Task: estimate the PBEsol result for BeFeGe in I4mm, No. 107.
Answer: bulk modulus 189 GPa

Q: What does r²SCAN give for Hf2Nb9Tc in P4/mmm, No. 123?
A: The volume is 18.2 Å³/atom.

Task: estimate the r²SCAN+rVV10 result for Mg2Se4Sn in Pnma, No. 62.
Answer: net moment 0.00 μB/atom

Task: estimate the linear response in r²SCAN result for Mo4ReSi3 in I4/mcm, No. 140.
Answer: electron-phonon coupling λ 0.77